According to HSE06-D3(BJ)//r²SCAN+rVV10 with a CCSD(T) cluster correction, the etch step (*Ge)(*Si)GeF2 + HF(g) → (*Ge)GeF3 + *SiH (HF breaking the Ge-Si back bond; once the site has reacted with 1 F2) on Si<sub>0.5</sub>Ge<sub>0.5</sub>(100)-2×1 with one F saturating the dangling bond of each dimer atom (the Ge atom with initial neighbours F 1.72 Å, F 1.78 Å, Si 2.40 Å, Ge 2.43 Å, cleaving its 2.40 Å bond, 1.22 nm² slab cell) (remark: r2SCAN+rVV10 missed its lab check on barriers; one random arrangement of the alloy) has an E<sub>a</sub> (from the adsorbed state) of 2.36 eV, a barrier height relative to the separated reactants of 1.92 eV and an E<sub>a</sub>,rev of 2.06 eV.